Relaxed structures from a DFT study of interstitial N near the interface of amorphous HfO2 on amorphous InGaZn4O7

They can include metastable forms and reference structures, such as a clean host or a free molecule. Learned potentials proposed many of the starting structures, and made any amorphous part.

A periodic cell (Ga11Hf40In11NO157Zn44, charge +1, net moment 2 μB), relaxed in r2SCAN:
264
Lattice="11 0 0 0 11 0 0 0 26.5684" pbc="T T T"
O 4.406 8.612 0.171
O 2.956 6.494 0.647
O 10.97 7.166 0.57
In 1.433 2.568 0.823
O 6.824 8.95 0.87
O 9.726 9.526 0.859
Zn 0.18 10.812 1.067
O 6.127 5.541 1.336
Zn 5.905 1.792 1.434
Zn 7.172 7.155 1.368
O 1.293 4.522 1.488
Zn 2.87 8.371 1.473
O 1.882 9.976 1.458
O 5.186 10.967 1.504
In 7.991 10.521 1.594
O 10.848 1.597 2.008
Zn 4.371 5.992 1.98
Zn 3.327 0.097 2.123
Zn 10.171 7.932 2.201
O 7.798 1.454 2.304
O 2.613 1.884 2.445
Zn 5.492 9.2 2.538
O 5.386 3.237 2.576
O 8.886 4.134 2.719
Zn 6.915 4.349 2.715
Ga 9.295 2.373 2.788
O 8.425 7.293 2.837
O 4.258 7.792 2.882
Zn 1.449 5.187 3.245
O 3.435 5.422 3.627
O 7.047 9.968 3.566
Zn 0.987 1.854 3.698
In 3.724 3.219 3.738
O 0.099 6.526 3.66
O 10.275 9.197 3.901
O 4.013 10.581 3.97
In 9.031 5.727 4.158
Zn 5.801 0.273 4.379
O 1.712 3.53 4.446
O 9.97 1.885 4.516
Zn 8.223 8.757 4.528
O 7.067 4.913 4.627
Ga 3.619 7.046 4.623
O 2.201 8.369 4.553
Zn 10.171 10.955 4.727
Ga 0.414 7.975 4.767
O 5.029 2.077 5.029
O 1.294 0.318 5.074
Ga 2.759 10.046 5.144
Zn 6.364 3.385 5.485
O 8.276 7.222 5.693
O 5.053 7.399 5.72
Zn 1.054 4.707 5.926
O 10.052 4.977 5.878
Zn 9.573 3.081 6.112
Zn 6.527 6.166 6.118
O 8.89 10.383 6.081
O 2.391 6.116 6.254
O 6.02 10.862 6.367
Ga 1.196 1.377 6.625
O 0.101 7.954 6.571
O 7.777 2.433 6.717
Zn 5.37 9.005 6.743
Zn 4.686 1.319 6.768
Ga 7.701 0.517 6.924
O 0.471 3.018 6.926
O 5.348 4.518 6.881
O 3.311 9.524 6.864
In 9.471 6.597 7.34
O 2.86 1.157 7.389
Zn 10.219 9.585 7.368
Zn 3.713 5.321 7.481
Zn 1.993 7.684 7.547
O 0.084 0.339 7.677
O 7.628 5.545 7.971
O 6.356 8.364 8.342
In 6.586 3.674 8.419
Ga 2.676 10.487 8.45
O 5.241 2.035 8.498
O 7.716 0.29 8.736
Zn 0.647 3.906 8.721
O 10.697 5.592 8.733
O 9.414 8.412 8.745
O 3.491 6.926 8.837
O 1.456 9.127 8.809
O 2.61 4.172 8.877
Zn 3.322 2.383 9.198
Ga 0.237 0.951 9.421
Zn 4.641 8.382 9.442
Zn 5.756 0.564 9.619
In 6.738 6.481 9.608
O 4.202 10.276 9.58
O 2.042 0.802 9.814
O 10.671 2.62 9.806
In 7.721 9.366 9.789
O 5.346 4.916 10.023
In 10.963 8.968 10.307
Zn 8.282 1.379 10.41
O 7.373 3.142 10.401
In 3.29 5.534 10.441
O 10.109 10.901 10.37
Ga 10.29 5.94 10.466
O 8.437 6.144 10.874
O 6.053 8.021 10.851
O 4.076 2.119 11.028
O 6.916 0.005 11.084
O 0.556 7.132 11.059
Zn 5.576 3.375 11.354
In 3.326 0.009 11.512
O 8.947 8.886 11.492
Zn 8.42 4.29 11.63
O 10.421 4.573 11.721
Zn 10.774 2.648 11.764
O 1.585 9.816 11.909
O 2.288 4.612 12.068
O 3.712 6.908 12.089
Zn 2.07 7.976 12.163
Zn 9.415 10.65 12.232
O 9.086 1.621 12.279
Zn 2.745 2.688 12.389
Zn 8.299 7.408 12.537
Ga 5.165 7.97 12.563
O 4.706 9.761 12.574
Zn 6.378 10.797 12.927
O 1.018 1.847 12.97
Zn 0.574 5.46 13.062
O 5.143 4.028 13.156
O 3.705 0.965 13.444
O 6.544 7.042 13.406
O 8.182 4.125 13.557
Zn 3.49 5.146 13.597
Zn 1.044 10.893 13.678
O 6.539 1.63 13.768
Ga 8.268 2.292 13.844
O 1.382 7.139 13.763
O 9.541 6.685 13.874
O 10.208 9.998 13.868
Zn 6.481 5.102 13.967
Zn 10.739 8.146 14.305
O 7.157 9.602 14.271
O 2.954 3.233 14.393
O 10.937 4.293 14.634
Zn 4.072 10.283 14.583
Hf 4.804 2.253 14.661
O 4.511 8.226 14.709
O 2.177 9.751 14.872
Hf 1.139 2.715 14.983
O 9.307 1.545 15.167
Hf 9.281 5.28 15.331
O 3.106 5.78 15.421
Hf 2.569 7.736 15.397
Hf 8.736 10.348 15.353
Hf 6.503 7.857 15.505
O 0.97 0.881 15.605
O 7.261 5.91 15.603
O 4.76 0.701 16.001
O 5.113 3.783 16.026
O 0.63 7.967 16.141
O 8.462 8.363 16.099
O 8.199 3.783 16.229
O 7.532 0.478 16.537
O 10.23 10.025 16.622
O 1.841 3.327 16.815
Hf 1.296 10.288 16.852
O 5.366 6.562 17.004
O 5.867 9.105 16.993
Hf 3.392 4.65 17.093
O 9.81 6.038 17.126
Hf 8.735 2.084 17.199
O 2.885 8.772 17.177
Hf 6.593 4.722 17.361
Hf 10.074 8.048 17.436
Hf 5.836 0.073 17.642
O 1.933 0.695 18.084
O 10.253 3.524 18.057
Hf 4.459 7.928 18.163
O 10.138 1.042 18.296
O 7.237 2.85 18.314
O 2.959 6.219 18.319
Hf 0.904 2.305 18.516
O 4.878 4.265 18.491
O 0.305 9.388 18.642
O 7.676 5.821 18.753
O 8.732 8.651 18.913
O 4.711 9.877 18.941
O 7.475 0.252 19.006
O 5.08 1.486 19.193
O 2.298 3.783 19.247
Hf 9.557 5.099 19.182
O 0.278 6.843 19.362
Hf 9.351 10.598 19.538
O 5.615 7.418 19.815
Hf 4.178 3.22 20.074
Hf 1.839 5.658 20.077
Hf 7.195 1.965 20.286
Hf 7.646 7.655 20.265
O 8.64 3.611 20.361
Hf 1.031 8.745 20.368
O 0.603 1.978 20.521
O 2.369 10.289 20.539
Hf 4.327 10.957 20.528
O 2.73 7.564 20.619
O 10.925 4.657 20.748
O 8.965 1.086 20.845
O 8.959 6.382 20.954
O 10.867 10.332 21.043
O 5.89 3.385 21.097
O 3.311 1.653 21.164
O 3.573 5.016 21.192
O 8.371 9.47 21.316
O 6.138 0.503 21.416
Hf 9.98 2.715 21.574
Hf 4.634 7.367 21.626
Hf 1.573 0.691 21.82
O 4.675 9.428 21.867
O 6.678 7.994 22.144
O 10.89 7.992 22.118
O 1.384 5.946 22.319
Hf 10.225 5.862 22.457
O 7.875 2.516 22.649
O 5.752 5.869 22.602
Hf 6.533 10.06 22.728
Hf 9.856 9.897 22.804
O 10.821 1.096 22.949
Hf 6.549 4.03 22.95
O 1.725 3.26 22.953
O 1.666 9.709 22.997
Hf 2.951 4.684 23.143
O 10.283 3.924 23.214
O 3.565 7.253 23.351
O 8.262 5.503 23.466
Hf 1.53 7.715 23.466
O 4.617 3.479 23.605
O 8.259 10.869 23.551
O 2.368 0.994 23.766
Hf 6.997 7.044 23.953
O 8.701 8.27 24.035
O 5.738 0.55 24.211
Hf 0.574 2.44 24.477
O 10.958 6.74 24.524
O 5.946 8.834 24.498
Hf 7.762 1.494 24.659
O 10.816 9.665 24.71
Hf 4.079 1.892 24.847
O 7.129 3.517 24.917
Zn 9.163 4.088 24.914
O 2.483 5.673 24.874
Hf 1.884 10.44 24.999
O 9.549 2.093 25.117
O 5.639 6.115 25.248
O 2.171 8.412 25.279
Hf 3.931 7.184 25.469
O 2.447 2.87 25.585
O 0.112 4.044 25.746
Hf 9.926 8.208 25.664
O 3.689 0.022 25.753
O 0.828 0.867 26.034
Hf 5.568 10.166 26.055
N 8.295 6.601 26.193
O 7.296 0.363 26.307
Zn 5.923 4.383 26.262
O 5.136 2.583 26.375
O 8.645 5.437 26.437
Hf 1.103 5.673 26.407

A periodic cell (Ga11Hf40In11NO157Zn44, charge -1), relaxed in r2SCAN:
264
Lattice="11 0 0 0 11 0 0 0 26.5684" pbc="T T T"
O 4.419 8.596 0.139
O 0.199 7.295 0.607
O 2.979 6.49 0.652
In 1.391 2.587 0.814
O 6.766 8.997 0.932
O 9.711 9.501 0.894
Zn 0.148 10.782 1.009
Zn 7.319 7.121 1.166
O 6.131 5.537 1.326
Zn 5.912 1.798 1.421
Zn 2.822 8.382 1.378
O 1.335 4.541 1.527
O 1.868 9.997 1.461
O 5.145 10.998 1.503
In 8.007 10.522 1.575
O 10.832 1.593 2.009
Zn 4.399 6.023 1.968
Zn 3.306 0.111 2.122
Zn 10.182 7.949 2.164
O 7.786 1.447 2.316
O 2.585 1.901 2.45
Zn 5.511 9.195 2.485
O 5.401 3.215 2.616
O 8.876 4.133 2.709
Zn 6.904 4.375 2.696
Ga 9.282 2.371 2.773
O 8.437 7.284 2.813
O 4.23 7.835 2.85
Zn 1.469 5.21 3.275
O 7.031 9.979 3.587
Zn 0.972 1.86 3.693
In 3.708 3.224 3.725
O 3.453 5.454 3.651
O 0.097 6.516 3.698
O 10.257 9.193 3.93
O 3.974 10.608 3.991
In 9.028 5.724 4.135
Zn 5.774 0.264 4.374
Zn 8.194 8.691 4.425
O 9.948 1.891 4.515
O 1.707 3.532 4.473
Ga 3.66 7.122 4.544
O 7.059 4.912 4.628
O 2.189 8.365 4.607
Zn 10.126 10.958 4.713
Ga 0.395 7.974 4.787
O 4.995 2.078 5.048
O 1.266 0.325 5.088
Ga 2.733 10.062 5.162
Zn 6.323 3.392 5.462
O 8.248 7.225 5.687
O 5.03 7.413 5.725
Zn 1.006 4.689 5.945
O 10.008 4.968 5.883
Zn 9.531 3.074 6.1
Zn 6.508 6.17 6.102
O 8.89 10.443 6.119
O 2.292 6.078 6.363
O 5.997 10.87 6.383
Ga 1.171 1.371 6.637
O 0.059 7.962 6.59
O 7.739 2.449 6.735
Zn 4.652 1.312 6.775
Zn 5.349 9.018 6.757
Ga 7.668 0.533 6.94
O 0.416 2.995 6.945
O 5.333 4.534 6.887
O 3.306 9.56 6.881
In 9.444 6.593 7.332
O 2.833 1.179 7.421
Zn 10.166 9.588 7.367
Zn 3.684 5.308 7.478
Zn 1.935 7.631 7.593
O 0.132 0.287 7.719
O 7.613 5.549 7.985
In 6.574 3.671 8.411
O 6.334 8.367 8.356
O 5.226 2.036 8.504
Ga 2.65 10.478 8.463
Zn 0.63 3.905 8.726
O 10.674 5.592 8.737
O 7.694 0.293 8.754
O 9.39 8.412 8.761
O 2.589 4.156 8.906
O 3.499 6.91 8.865
O 1.478 9.081 8.857
Zn 3.307 2.371 9.208
Ga 0.232 0.944 9.446
Zn 4.62 8.381 9.464
Zn 5.736 0.568 9.632
In 6.715 6.48 9.616
O 4.189 10.276 9.593
O 2.031 0.785 9.845
O 10.657 2.612 9.815
In 7.695 9.363 9.805
O 5.341 4.903 10.035
In 10.944 8.961 10.315
Zn 8.266 1.372 10.426
O 7.364 3.135 10.401
O 10.096 10.895 10.388
In 3.288 5.52 10.455
Ga 10.266 5.936 10.47
O 8.416 6.138 10.883
O 6.04 8.015 10.869
O 4.072 2.11 11.037
O 6.897 0.005 11.1
O 0.527 7.125 11.079
Zn 5.571 3.365 11.361
O 8.928 8.881 11.502
In 3.316 10.996 11.528
Zn 8.402 4.283 11.635
O 10.404 4.566 11.72
Zn 10.755 2.643 11.776
O 1.573 9.801 11.919
O 2.274 4.606 12.076
O 3.705 6.9 12.1
Zn 2.06 7.964 12.173
Zn 9.399 10.641 12.248
O 9.069 1.613 12.296
Zn 2.733 2.678 12.389
Zn 8.293 7.402 12.555
Ga 5.155 7.96 12.594
O 4.701 9.753 12.582
Zn 6.367 10.793 12.948
O 1.008 1.832 12.959
Zn 0.55 5.462 13.068
O 5.13 4.023 13.158
O 6.542 7.027 13.418
O 3.698 0.949 13.453
O 8.165 4.112 13.554
Zn 3.47 5.131 13.613
Zn 1.036 10.874 13.687
O 6.53 1.628 13.783
O 1.386 7.124 13.773
Ga 8.263 2.284 13.874
O 9.548 6.668 13.874
O 10.202 9.976 13.867
Zn 6.467 5.088 13.98
Zn 10.742 8.129 14.334
O 7.164 9.59 14.267
O 2.938 3.216 14.383
O 10.919 4.273 14.622
Zn 4.066 10.272 14.6
Hf 4.791 2.247 14.677
O 4.515 8.212 14.705
O 2.175 9.723 14.869
Hf 1.127 2.702 14.984
O 9.32 1.528 15.177
Hf 9.271 5.262 15.341
O 3.099 5.761 15.433
Hf 2.572 7.718 15.422
Hf 8.739 10.324 15.368
Hf 6.504 7.845 15.53
O 0.986 0.859 15.581
O 7.258 5.892 15.607
O 4.752 0.693 16.011
O 5.093 3.774 16.025
O 8.463 8.344 16.103
O 8.192 3.749 16.212
O 0.645 7.922 16.152
O 7.524 0.468 16.525
O 10.258 9.986 16.595
O 1.819 3.324 16.802
Hf 1.31 10.289 16.863
O 5.373 6.575 16.999
O 5.866 9.111 16.996
Hf 3.372 4.648 17.133
O 9.806 6.024 17.114
Hf 8.728 2.062 17.224
O 2.897 8.791 17.179
Hf 6.597 4.708 17.37
Hf 10.102 8.025 17.467
Hf 5.838 0.078 17.665
O 1.938 0.713 18.073
O 10.234 3.512 18.067
Hf 4.464 7.924 18.183
O 10.159 1.019 18.271
O 7.239 2.863 18.323
O 2.977 6.246 18.312
Hf 0.891 2.314 18.523
O 4.88 4.263 18.489
O 0.327 9.397 18.632
O 7.674 5.799 18.724
O 8.743 8.672 18.895
O 7.496 0.291 18.988
O 4.726 9.878 18.964
O 5.079 1.483 19.191
O 2.301 3.813 19.21
Hf 9.55 5.111 19.202
O 0.279 6.835 19.288
Hf 9.361 10.605 19.574
O 5.636 7.42 19.806
Hf 4.18 3.231 20.089
Hf 1.815 5.664 20.117
Hf 7.209 1.982 20.308
Hf 7.663 7.705 20.293
O 8.635 3.649 20.387
Hf 1.068 8.777 20.359
O 0.608 2.013 20.519
O 2.381 10.317 20.543
O 2.741 7.575 20.62
Hf 4.342 10.967 20.554
O 8.995 1.139 20.815
O 10.927 4.678 20.759
O 8.992 6.427 20.913
O 5.895 3.392 21.093
O 10.865 10.335 21.057
O 3.316 1.667 21.165
O 3.581 5.002 21.163
O 8.353 9.507 21.273
O 6.16 0.508 21.412
Hf 9.993 2.761 21.611
Hf 4.688 7.36 21.637
Hf 1.558 0.718 21.833
O 4.685 9.44 21.895
O 10.98 7.963 22.022
O 6.689 7.995 22.139
O 1.425 5.926 22.295
Hf 10.19 5.92 22.517
O 7.877 2.497 22.642
O 5.721 5.854 22.583
Hf 6.574 10.053 22.726
O 10.833 1.184 22.941
Hf 9.906 9.776 22.87
O 1.759 3.281 22.969
Hf 6.572 4.047 22.958
O 1.589 9.742 22.976
Hf 3.004 4.695 23.147
O 10.297 3.974 23.261
O 8.205 5.461 23.326
O 3.585 7.216 23.336
Hf 1.582 7.718 23.41
O 4.633 3.45 23.599
O 8.308 10.813 23.581
O 8.921 8.091 23.712
O 2.362 0.986 23.761
Hf 7.073 7.028 24.031
O 5.763 0.542 24.202
O 0.108 6.695 24.447
Hf 0.587 2.47 24.482
O 6.077 8.849 24.511
Hf 7.801 1.496 24.644
O 10.789 9.587 24.748
Hf 4.089 1.873 24.85
O 7.158 3.527 24.925
O 2.529 5.618 24.907
Zn 9.162 4.189 25.044
Hf 1.837 10.428 24.987
O 9.556 2.146 25.128
O 5.57 6.042 25.179
O 2.233 8.424 25.215
Hf 3.937 7.147 25.459
O 2.472 2.825 25.605
Hf 9.887 7.936 25.651
O 3.684 10.991 25.721
O 0.18 3.993 25.837
O 0.807 0.866 26.026
O 9.172 5.892 26.012
N 8.099 6.927 25.982
Hf 5.575 10.166 26.057
Zn 5.933 4.393 26.248
O 7.295 0.397 26.31
O 5.146 2.586 26.372
Hf 1.131 5.675 26.427

A periodic cell (Ga11Hf40In11NO157Zn44, charge -1), relaxed in r2SCAN:
264
Lattice="11 0 0 0 11 0 0 0 26.5684" pbc="T T T"
O 4.367 8.631 0.228
N 7.039 8.803 0.423
O 2.972 6.501 0.57
O 0.018 7.181 0.63
In 1.571 2.542 0.769
O 9.772 9.524 0.99
Zn 7.403 6.953 1.094
Zn 0.165 10.837 1.085
Zn 5.931 1.704 1.229
O 1.369 4.488 1.401
O 6.158 5.469 1.381
Zn 2.763 8.342 1.381
O 1.833 9.969 1.583
In 7.896 10.416 1.566
O 5.249 10.808 1.558
Zn 4.402 6.062 1.895
Zn 3.365 0.044 2.038
O 10.958 1.615 2.026
Zn 10.215 7.95 2.24
O 2.718 1.848 2.391
O 7.928 1.212 2.563
O 5.584 2.97 2.609
O 8.939 4.026 2.697
Zn 6.967 4.258 2.695
Ga 9.372 2.267 2.824
O 8.482 7.172 2.78
Zn 5.275 9.195 2.823
O 4.124 7.736 2.899
Zn 1.531 5.11 3.173
O 3.533 5.33 3.569
O 6.978 9.786 3.563
Zn 1.089 1.791 3.682
In 3.842 3.17 3.662
O 0.187 6.434 3.698
O 10.279 9.107 3.977
O 4.087 10.541 3.99
In 9.098 5.632 4.116
Zn 5.921 0.331 4.323
O 1.803 3.473 4.406
Zn 8.217 8.588 4.413
O 10.08 1.833 4.564
O 7.124 4.837 4.613
Ga 3.612 6.942 4.641
O 2.223 8.322 4.641
Zn 10.17 10.898 4.722
Ga 0.447 7.896 4.803
O 1.367 0.273 5.075
O 5.059 2.051 5.058
Ga 2.813 10.002 5.153
Zn 6.418 3.333 5.498
O 8.314 7.139 5.675
O 5.094 7.363 5.674
Zn 1.106 4.64 5.864
O 10.099 4.917 5.872
Zn 9.629 3.023 6.125
Zn 6.56 6.116 6.07
O 8.94 10.368 6.126
O 2.46 6.053 6.212
O 6.075 10.836 6.338
Ga 1.237 1.328 6.618
O 0.142 7.883 6.613
O 7.824 2.4 6.744
Zn 5.424 8.969 6.71
Zn 4.722 1.249 6.774
Ga 7.738 0.481 6.949
O 0.542 2.982 6.925
O 5.406 4.501 6.886
O 3.369 9.495 6.886
In 9.504 6.539 7.334
O 2.898 1.122 7.409
Zn 10.247 9.54 7.379
Zn 3.754 5.271 7.486
Zn 2.04 7.659 7.543
O 0.141 0.294 7.693
O 7.681 5.5 7.996
O 6.38 8.335 8.335
In 6.627 3.638 8.429
O 5.276 2.002 8.5
Ga 2.707 10.457 8.467
Zn 0.69 3.875 8.713
O 10.731 5.554 8.739
O 7.725 0.259 8.763
O 3.518 6.894 8.819
O 9.436 8.379 8.762
O 1.491 9.095 8.827
O 2.653 4.144 8.877
Zn 3.358 2.35 9.201
Ga 0.269 0.922 9.434
Zn 4.669 8.355 9.436
In 6.772 6.456 9.606
O 4.228 10.247 9.602
Zn 5.772 0.546 9.655
O 2.072 0.775 9.833
O 10.701 2.595 9.797
In 7.738 9.336 9.808
O 5.375 4.894 10.029
In 10.985 8.948 10.324
Zn 8.296 1.344 10.45
O 7.394 3.112 10.418
In 3.318 5.518 10.446
O 10.132 10.887 10.394
Ga 10.31 5.912 10.468
O 6.079 7.993 10.848
O 8.461 6.123 10.885
O 4.111 2.095 11.036
O 0.57 7.106 11.067
O 6.934 10.979 11.116
Zn 5.598 3.364 11.381
O 8.97 8.864 11.506
In 3.342 10.978 11.538
Zn 8.433 4.272 11.649
O 10.434 4.545 11.721
Zn 10.772 2.619 11.762
O 1.594 9.781 11.911
O 2.306 4.595 12.056
O 3.732 6.905 12.07
Zn 2.079 7.946 12.197
O 9.093 1.596 12.32
Zn 9.427 10.622 12.269
Zn 2.754 2.663 12.372
Zn 8.331 7.389 12.563
Ga 5.189 7.948 12.578
O 4.738 9.736 12.575
O 1.037 1.796 12.922
Zn 6.389 10.79 12.97
Zn 0.556 5.447 13.085
O 5.152 4.024 13.175
O 6.574 7.04 13.419
O 3.731 0.919 13.46
O 8.17 4.103 13.559
Zn 3.473 5.104 13.619
Zn 1.051 10.838 13.686
O 6.54 1.625 13.799
O 1.4 7.099 13.786
Ga 8.275 2.275 13.9
O 9.561 6.651 13.898
O 10.211 9.953 13.898
Zn 6.481 5.103 13.995
O 7.195 9.609 14.304
O 2.942 3.189 14.356
Zn 10.755 8.106 14.38
O 10.908 4.241 14.603
Zn 4.078 10.248 14.606
Hf 4.798 2.245 14.69
O 4.535 8.206 14.719
O 2.188 9.682 14.858
Hf 1.117 2.665 14.951
O 9.324 1.528 15.214
Hf 9.266 5.227 15.349
O 3.119 5.737 15.431
Hf 2.592 7.69 15.447
Hf 8.77 10.335 15.421
O 1 0.821 15.551
O 7.266 5.914 15.616
Hf 6.526 7.872 15.552
O 4.753 0.693 16.028
O 5.077 3.753 16.067
O 8.128 3.741 16.212
O 0.659 7.899 16.182
O 8.47 8.368 16.168
O 7.529 0.464 16.578
O 10.293 9.979 16.646
O 1.793 3.307 16.741
Hf 1.344 10.271 16.868
O 5.403 6.619 17.025
O 5.88 9.136 17.032
Hf 3.369 4.608 17.135
O 9.795 6.023 17.101
O 2.94 8.802 17.168
Hf 8.689 2.095 17.286
Hf 6.605 4.774 17.419
Hf 10.128 8.026 17.527
Hf 5.827 0.111 17.684
O 10.195 3.502 17.991
O 1.931 0.731 18.052
Hf 4.485 7.957 18.204
O 10.134 1.021 18.304
O 2.946 6.256 18.273
O 7.272 2.977 18.425
Hf 0.884 2.333 18.493
O 4.897 4.353 18.516
O 0.457 9.337 18.637
O 7.697 5.884 18.765
O 8.791 8.725 18.998
O 4.694 9.923 18.968
O 7.488 0.431 19.057
O 2.377 3.802 19.06
O 5.032 1.53 19.169
Hf 9.606 5.143 19.171
O 0.165 6.798 19.252
Hf 9.306 10.703 19.646
O 5.643 7.495 19.862
Hf 1.798 5.656 20.024
Hf 4.17 3.246 20.072
Hf 7.243 2.111 20.437
O 0.124 4.476 20.433
Hf 7.667 7.713 20.356
Hf 1.065 8.819 20.421
Hf 4.32 0.041 20.546
O 0.661 1.915 20.463
O 8.702 3.731 20.479
O 2.703 7.549 20.608
O 2.375 10.341 20.635
O 9.03 1.26 20.928
O 9.011 6.421 20.977
O 5.859 3.522 21.099
O 10.826 10.367 21.066
O 3.31 1.72 21.19
O 3.319 4.827 21.227
O 8.283 9.579 21.347
O 6.147 0.556 21.413
Hf 10.194 2.904 21.539
Hf 4.646 7.453 21.698
Hf 1.551 0.758 21.902
O 4.702 9.519 21.859
O 10.917 8.019 22.078
O 1.22 5.904 22.345
O 6.701 7.976 22.269
O 5.437 5.871 22.574
O 7.558 2.508 22.73
Hf 6.525 10.082 22.69
O 1.371 3.08 22.809
Hf 9.903 6.158 22.774
Hf 9.911 9.897 22.902
O 10.77 1.097 23.043
Hf 6.366 4.166 23.034
O 1.421 9.76 23.037
Hf 2.651 4.523 23.124
O 10.083 4.111 23.209
O 3.455 7.502 23.308
O 7.963 5.571 23.433
Hf 1.473 7.686 23.484
O 4.444 3.472 23.605
O 2.531 0.88 23.727
O 8.976 8.002 23.713
O 8.223 10.812 23.664
O 5.656 0.546 24.248
Hf 7.093 7.232 24.339
O 5.578 8.755 24.462
Hf 7.666 1.568 24.605
Hf 0.254 2.563 24.555
O 10.982 6.753 24.619
Hf 4.004 1.868 24.831
O 2.448 5.773 24.755
O 10.704 9.664 24.84
O 7.038 3.596 25.034
Hf 1.78 10.464 24.994
O 9.39 2.174 25.219
Zn 8.9 4.49 25.235
O 5.587 6.126 25.307
O 2.132 8.486 25.303
O 2.237 3.003 25.358
Hf 3.95 7.311 25.36
O 7.806 8.884 25.716
O 10.863 4.218 25.77
Hf 9.775 8.133 25.791
O 3.587 0.076 25.902
O 8.422 6.42 25.931
O 0.774 0.952 26.032
Hf 5.513 10.154 26.042
Zn 5.758 4.4 26.31
O 7.069 0.65 26.438
O 4.821 2.691 26.45
Hf 1.102 5.72 26.355
